Within PET-OMat-S (machine-learned potential), a Pb substitutional on Fe (Pb_{Fe}) in L12 Fe3Pt (Pm-3m) (1 in 24) is found to have a substitution energy E_sub of 1.42 eV.

Mg4Pt4ZnIn3 (P-43m) was studied in vdW-DF-cx (remark: doubtful: it includes the strain energy of another functional's geometry), where its alloy formation enthalpy from the F-43m parent compounds MgPtIn and MgPtZn equals 11.99 meV/atom.

The (110) surface of Sc4TiN5 (I4/mmm) (8.8 Å film) was studied in HSEsol (remark: doubtful), where its WF equals 2.41 eV.

NiCuSn2 (P-3m1) was studied in LDA, where its density of electronic states g(E) within roughly 0.2 eV on either side of the Fermi level equals 0.396 states/eV per atom and its Fermi velocity averaged over the Fermi surface equals 8.584 10⁵ m/s.

Within HSE06, W5Ag (Cmmm) is found to have a density of electronic states g(E) within roughly 0.2 eV on either side of the Fermi level of 0.561 states/eV per atom.

A neutral Ni-on-Yb antisite (Ni_{Yb}) in C15 YbNi2 (24-atom cell, Yb-rich) was studied in r²SCAN (remark: doubtful), where its E_f equals 2.31 eV.

Within r²SCAN+D3(BJ)-ATM, the (10-11) face of Ce2N2Se (P-3m1) (15.1 Å film) is found to have a calculated minimum direct band gap of 1.115 eV.

Within vdW-DF2, TaW5Mo (Fmm2) is found to have a density of electronic states g(E) within roughly 0.4 eV on either side of the Fermi level of 0.472 states/eV per atom.

A neutral Sn vacancy (site 3 of 3) in LaTa6Sn6 (P6/mmm) (26-atom cell) was studied in PBEsol, where its density of electronic states g(E) within roughly 0.4 eV on either side of the Fermi level equals 0.467 states/eV per atom.

Within r²SCAN, RhPtNiAl3 (P4mm) is found to have a density of electronic states g(E) within roughly 0.4 eV on either side of the Fermi level of 0.375 states/eV per atom.

Within r²SCAN, the (001) face of ordered PbS0.75Se0.25 (Pmmn) (16.8 Å film) is found to have an ionization potential of 4.77 eV.

Within r²SCAN, the (110) face of ordered Sr0.8Ca0.2Te (I4/mmm) (9.8 Å film) is found to have an electron affinity (EA) of 2.40 eV.